At the r²SCAN+rVV10 level, orthorhombic CrMo2W6 (Immm, no. 71) shows an average volume per atom of 15.3 Å3/atom.